1. reaction Ru(acac)* + O* → Ru* + CH3C(O)2CHC(CH3)O* on Ru(10-11), acac: acetylacetonate: rev-vdW-DF2 (remark: this method missed its lab check; close to its periodic image, so may depend on the cell's size; the saddle is only one stage's, and another may be higher; the barrier may be too low, as DFT didn't follow the whole path; DFT didn't follow the whole path; the saddle is mainly another motion than the bond's breaking) activation energy relative to the separately adsorbed reactants 2.01 eV
2. the reaction MoF2* + H* → MoF* + HF* on Mo(321): r²SCAN+rVV10//rev-vdW-DF2 (remark: the same calculation in rev-vdW-DF2 missed its lab check; the path may rise further; only an estimate, as no saddle converged) activation energy relative to the separately adsorbed reactants 2.11 eV